When a Zn atom (neighbours O at 1.96, 1.97, 1.97 and 2.08 Å; H at 1.73 Å; nearest metal Zn at 2.79 Å; 1.73 Å from the defect) at interstitial H (charge 0; as H on metal; nearest metals Zn at 1.7 Å, Zn at 1.8 Å, In at 2.4 Å, Zn at 2.5 Å and In at 3.2 Å) in am-InGaZnO₄ is calculated with LAK on r²SCAN geometries (remark: a learned potential made the glass; the isotropic part lacks core polarization; this form is never the stable one in HSE06), the contact hyperfine coupling to the Zn-67 nucleus is -37.3 MHz, the principal value of A(⁶⁷Zn) with the smallest magnitude is -24.6 MHz, the intermediate-magnitude ⁶⁷Zn A-tensor principal component is -34.8 MHz and the ⁶⁷Zn hyperfine coupling A_zz (largest-magnitude principal value) is -52.4 MHz. We ran DFT (r2SCAN) on a Zn atom (neighbours O at 1.97, 1.98, 2.01 and 2.04 Å; H at 1.82 Å; nearest metal Zn at 2.82 Å; 1.82 Å from the defect) at interstitial H (charge 0; as H on metal; nearest metals Zn at 1.8 Å, Zn at 1.8 Å, Zn at 2.7 Å, Zn at 2.9 Å and Zn at 2.9 Å) in amorphous Ga-Zn oxide (Ga:Zn = 1:5) (remark: a learned potential made the glass; the isotropic part lacks core polarization; this form is never the stable one in HSE06) and found that its contact hyperfine coupling to the Zn-67 nucleus is -45.5 MHz, its principal value of A(⁶⁷Zn) with the smallest magnitude is -31.4 MHz, its intermediate-magnitude ⁶⁷Zn A-tensor principal component is -43.3 MHz and its ⁶⁷Zn hyperfine coupling A_zz (largest-magnitude principal value) is -61.8 MHz. We ran LAK on r²SCAN geometries on a Zn atom (neighbours O at 1.92, 1.96, 1.97 and 1.98 Å; nearest metal Zn at 2.97 Å; 4.26 Å from the defect) at interstitial H (charge 0; as H on metal; nearest metals Ga at 1.8 Å, Ga at 2.5 Å, Zn at 2.7 Å, Zn at 3.1 Å and Zn at 3.3 Å) in amorphous In-Ga-Zn oxide (In:Ga:Zn = 1:3:6) (remark: a learned potential made the glass; the isotropic part lacks core polarization; this form is never the stable one in HSE06) and found that its contact hyperfine coupling to the Zn-67 nucleus is -10.9 MHz, its principal value of A(⁶⁷Zn) with the smallest magnitude is -4.3 MHz, its intermediate-magnitude ⁶⁷Zn A-tensor principal component is -12.5 MHz and its ⁶⁷Zn hyperfine coupling A_zz (largest-magnitude principal value) is -16.1 MHz.